Computed values

ilmenite-type MgTiO3 by an optimally tuned hybrid (PBE-based) → computed Eg^dir − Eg (optimally tuned hybrid) 0.02 eV, tuned short-range Fock exchange fraction α 25.3 %, spread of the Wannier function used for tuning 1.00 Å²
K4LiAlO4 in I222, no. 23 by r2SCAN meta-GGA → formation energy per atom -2.00 eV/atom